First-principles data

## the reaction SiH2Cl2* → SiH2Cl* + Cl* on Si-terminated NbSi2(10-12) precovered with 9.1 Cl per nm², 1.53 nm² cell
RPBE//rev-vdW-DF2 results
remark: the surface itself rearranges; the layer rearranges into a higher form than its reference, and a lower one may exist; an adsorbed state may be short-lived; the layer has a lower arrangement that the search missed; counts from the reactant's rearranged layer; the top may be too high, as its layer is in a higher form than the reactant's; the search may have missed a lower arrangement of the layer; may include a further rebuilding of the surface; only an estimate, as no saddle converged
reverse activation barrier from the separately adsorbed products: 2.21 eV

## O2(ads) → 2 O(ads) on Rh(211) with 5.6 preadsorbed Cl atoms per nm², A = 1.07 nm²
rev-vdW-DF2 results
remark: this method missed its lab check on clean surfaces' barriers; the saddle is mainly another motion than the bond's breaking
reverse activation barrier from the separately adsorbed products: 1.93 eV
energy of the transition state less that on the clean surface, both relative to the gas: 1.02 eV

## SiH3Cl* → SiH3* + Cl* on Mo3Si(110), Si-terminated, 3.7 N(CH3)2 nm⁻² precoverage, A = 1.35 nm²
optB88-vdW//rev-vdW-DF2 results
remark: the same calculation in rev-vdW-DF2 missed its lab check on clean surfaces' barriers; the layer rearranges into a higher form than its reference, and a lower one may exist; the search may have missed a lower arrangement of the layer
reverse activation barrier from the separately adsorbed products: 0.23 eV
energy of the transition state relative to the gas-phase reactant: -0.74 eV
energy of the transition state less that on the clean surface, both relative to the gas: 0.45 eV

## SiH4* dissociation into SiH3* + H* on the Ir(111) surface at an acac coverage of 1.9 nm⁻², 1.61 nm² cell, acac: acetylacetonate
RPBE//rev-vdW-DF2 results
remark: a bond is so stretched that an adsorbate may be little more than its pieces; the path may rise further; only an estimate, as no saddle converged
reverse activation barrier from the separately adsorbed products: 2.05 eV

## reaction SiH2I2* → SiH2I* + I* on Si-terminated CoSi2(111) precovered with 2.7 Me-amd per nm², 1.49 nm² cell, Me-amd: N,N'-dimethylacetamidinate
rev-vdW-DF2 results
remark: this method missed its lab check on clean surfaces' barriers; the layer rearranges into a lower form than its reference; an adsorbed state may be short-lived; the layer has a lower arrangement that the search missed; the barrier may be too low, as DFT didn't follow the whole path
reverse activation barrier from the separately adsorbed products: 1.87 eV

## H loss from adsorbed CH3CHCH2 to give CH2CHCH2* and H* on the Al/Rh termination of RhAl(110) after preadsorption of 5.9 Al(CH3)/nm², A = 1.01 nm²
RPBE//rev-vdW-DF2 results
remark: the surface itself rearranges; an adsorbed state may be short-lived; the layer rearranges into a higher form than its reference, and a lower one may exist
reverse activation barrier from the separately adsorbed products: 1.58 eV

## splitting of surface-bound Si2H6 into 2 surface-bound SiH3 fragments on ruthenium(0001) with a pre-existing chlorine coverage of 5.9 atoms per nm², A = 1.02 nm²
rev-vdW-DF2 results
remark: this method missed its lab check on clean surfaces' barriers; the barrier may be too low, as DFT didn't follow the whole path
reverse activation barrier from the separately adsorbed products: 1.27 eV
energy of the transition state relative to the gas-phase reactant: -2.35 eV

## the reaction SiH4* → SiH3* + H* on Si-terminated tetragonal MoSi2(112) precovered with 4.8 Cl per nm², 1.24 nm² cell
rev-vdW-DF2 results
remark: this method missed its lab check on clean surfaces' barriers; the surface itself rearranges; the layer rearranges into a higher form than its reference, and a lower one may exist; the saddle has no imaginary mode on a rigid slab
reverse activation barrier from the separately adsorbed products: 0.53 eV

## AlH(CH3)2* → AlH(CH3)* + CH3* on the (111) face of Al3Sc, Al/Sc-terminated, with 4.3 N(CH3)2 nm⁻² preadsorbed, A = 1.16 nm²
optB88-vdW//rev-vdW-DF2 results
remark: the same calculation in rev-vdW-DF2 missed its lab check on clean surfaces' barriers; the layer rearranges into a higher form than its reference, and a lower one may exist; the barrier may be far too high, as the path may not begin at the reactant's lowest pose; the surface itself rearranges
reverse activation barrier from the separately adsorbed products: 1.57 eV

## Si3H8* → SiH3SiHSiH3* + H* on O-precovered, Si-terminated tetragonal WSi2(112) (12.9 O/nm²), A = 1.24 nm²
RPBE//rev-vdW-DF2 results
remark: the surface itself rearranges; may include a further rebuilding of the surface
reverse activation barrier from the separately adsorbed products: 1.71 eV
energy of the transition state relative to the gas-phase reactant: 1.86 eV

## the reaction Si3H8* → SiH3SiH2* + SiH3* on Ni/Si-terminated NiSi(111) precovered with 1.9 (EtCp) per nm², 1.54 nm² cell
RPBE//rev-vdW-DF2 results
remark: the barrier may be too high, as the path starts above the reactants' lowest state; the saddle has no imaginary mode on a rigid slab; an earlier saddle may be higher
reverse activation barrier from the separately adsorbed products: 2.34 eV
energy of the transition state relative to the gas-phase reactant: 1.39 eV

## the reaction Si3H8* → SiH3SiH2SiH2* + H* on Si-terminated C54-TiSi2(111) precovered with 4.4 CH3CH(CH3)O per nm², 1.36 nm² cell
r²SCAN+rVV10//rev-vdW-DF2 results
remark: the same calculation in rev-vdW-DF2 missed its lab check on clean surfaces' barriers; the surface itself rearranges; the layer rearranges into a higher form than its reference, and a lower one may exist; the layer has a lower arrangement that the search missed; the saddle has no imaginary mode on a rigid slab; counts from the reactant's rearranged layer; the top may be too high, as its layer is in a higher form than the reactant's; the search may have missed a lower arrangement of the layer; the barrier may be too low, as DFT didn't follow the whole path
reverse activation barrier from the separately adsorbed products: 1.52 eV

## surface step H2* → 2 H* over Al-terminated RuAl(100) carrying 5.6 I per nm², A = 1.07 nm²
RPBE//rev-vdW-DF2 results
reverse activation barrier from the separately adsorbed products: 1.22 eV
energy of the transition state relative to the gas-phase reactant: 1.13 eV
energy of the transition state less that on the clean surface, both relative to the gas: 0.15 eV

## elementary step Si3H8* → SiH3SiH2SiH2* + H* on RuSi(110) (CsCl structure, Ru/Si termination) precovered with 12.3 O nm⁻², A = 0.97 nm²
RPBE//rev-vdW-DF2 results
remark: the surface itself rearranges; an adsorbed state may be short-lived; the layer rearranges into a lower form than its reference; the layer has a lower arrangement that the search missed; counts from the reactant's rearranged layer; the search may have missed a lower arrangement of the layer; may include a further rebuilding of the surface
reverse activation barrier from the separately adsorbed products: 0.76 eV

## reaction CH4* → CH3* + H* on Si-terminated IrSi(011) (axes b < a < c) precovered with 8.9 CH3 per nm², A = 1.57 nm²
rev-vdW-DF2 results
remark: this method missed its lab check on clean surfaces' barriers; the layer has a lower arrangement that the search missed; counts from the reactant's rearranged layer; the top may be too high, as its layer is in a higher form than the reactant's
reverse activation barrier from the separately adsorbed products: 1.40 eV
energy of the transition state relative to the gas-phase reactant: 1.77 eV
energy of the transition state less that on the clean surface, both relative to the gas: 0.86 eV

## HI* → H* + I*, IrAl(110), Al/Ir-terminated, 4.9 I·nm⁻² pre-adsorbed, A = 1.02 nm²
RPBE//rev-vdW-DF2 results
reverse activation barrier from the separately adsorbed products: 1.09 eV